Computed values

Crystal; Symmetry; System; Theory; Remark; Result
BVO(100); C2, monoclinic; 6.3 Å thick; MACE-MPA-0 (machine-learned potential); -; surface energy per unit area 0.26 J/m²
LuGe2TaO8; I-4, tetragonal; neutral vacancy on the germanium sublattice (site 1 of 2), supercell size: 24 atoms; hybrid DFT (HSE06); -; "average outward movement of the atoms coordinating the defect site 0.073 Å; maximum atomic displacement in the host lattice 0.138 Å"
V5Te4; I4/m, tetragonal; -; hybrid DFT (HSE06); doubtful; maximum site-projected spin moment 2.544 Bohr magnetons
MgNi2Te3; P6322, hexagonal; -; PBEsol+DMFT; -; "largest paramagnetic-state d-shell local moment at long times 0.199 Bohr magnetons; largest equal-time local magnetic moment of any d shell 0.995 Bohr magnetons; m*/m_band 1.514"
Co3PtPd2(100); C2/m, monoclinic; 10.9 Å thick; hybrid DFT (HSE06); -; magnetic moment per atom 1.24 μ_B/atom
La3InGe; Fmmm; (110) surface, 11.6 Å film; DFT-PBEsol; -; E_vac − E_F 3.10 eV
Sc4Zr(110); I4/m, tetragonal; 5.1 Å thick; hybrid DFT (HSE06); -; E_vac − E_F 2.92 eV
YNbN2; Pnma; (010) surface, 8.1 Å film; vdW-DF3-opt1; -; E_vac − E_F 3.57 eV
Ba4Ir2O9; P-3m1, trigonal; -; v2-sregTM; -; "N(E) within ~0.4 eV of E_F 0.364 states/eV per atom; spin polarization near the Fermi level -40.97 %; maximum site-projected spin moment 1.130 Bohr magnetons"
Sn2BiSbSe5(010); Cm, monoclinic; 8.8 Å thick; DFT (r2SCAN); -; surface energy per unit area 0.20 J/m²
LaCuZr2N4; P21/m; Pb substituting for Cu, 1 in 4; PET-MAD-S 1.6 (machine-learned potential); -; ΔE_sub 4.16 eV
Mn2Co3Ni3; P4mm; -; rev-vdW-DF2; doubtful; "N(E) within ~0.4 eV of E_F 1.296 states/eV per atom; spin polarization near the Fermi level 46.18 %; maximum site-projected spin moment 2.795 Bohr magnetons"
Hg4Zn2Se3Te3; P3m1, trigonal; cadmium at the zinc position (next to 4 Se), substituted fraction x = 1/6; OFR2; doubtful: it includes the strain energy of another functional's geometry; ΔE_sub -0.20 eV
B2 RuAl; Pm-3m; Mg substituting for Al, 1 in 16; r2SCAN+SOC; -; N(E) within ~0.4 eV of E_F 0.781 states/eV per atom
CuAuSn; I4/mmm, tetragonal; lithium at the gold position, substituted fraction x = 1/10; DFT (r2SCAN); -; "unit-cell edge length a 4.121 Å; c lattice constant 12.71 Å; average distance from the dopant site to its 9 nearest neighbors 2.754 Å; volume change per atom -0.507 %"
SnP2O6F2; P-3, trigonal; -; r2SCAN+D3(BJ); -; average volume per atom 13.1 A^3/atom
tungsten telluride; Pmn21, orthorhombic; -; rVV10; -; average volume per atom 27.0 A^3/atom
ordered In0.25Ga0.25Al0.5P0.5As0.5; Cm, monoclinic; -; DFT (r2SCAN); -; calculated band gap 1.27 eV
K3NbO2SeS; Cm; -; hybrid DFT (HSE06); -; average volume per atom 29.1 A^3/atom
LuCuCoAsP; C2221, orthorhombic; -; DFT-PBEsol; -; "N(E) within ~0.4 eV of E_F 0.374 states/eV per atom; mixing enthalpy with respect to I-4m2 LuCuCoP2 and I-4m2 LuCuCoAs2 7.663 meV atom⁻¹"
HfSeHBr; R3m, rhombohedral; freestanding sheet, layer number N = 1; r2SCAN+D3(BJ); doubtful; valence band maximum below the vacuum level 6.41 eV
Ti2MoFe(110); P4/mmm, tetragonal; 8.5 Å thick; optPBE-vdW; -; N(E) within ~0.2 eV of E_F 1.299 states/eV per atom
Ba2SO5; C2; -; DFT (r2SCAN); -; harmonic mean of the directional hole effective masses 2.053 m₀
Rb4Hg2O(010); C2/m, monoclinic; 4.2 Å thick; DFT (r2SCAN); -; N(E) within ~0.2 eV of E_F 0.637 states/eV per atom